Calculated properties

compound & case & theory & remark & shortest bond length Mo-Mo [Å] & longest bond length Mo-Mo [Å] & bond length Mo-B (to the adsorbate) [Å] \\
\hline
pristine molybdenum (110) substrate & surface Mo atom (bonded to 10 Mo, and to B of the adsorbate; level with the adsorbate-free surface's top heavy atom; one of 2 alike) beside reacted BCl3 (split into BCl (on Mo) and 2 × Cl (on Mo)), 0.89 nm⁻² coverage & r2SCAN+rVV10 & other products may be lower & 2.63 & 3.24 & 2.19 \\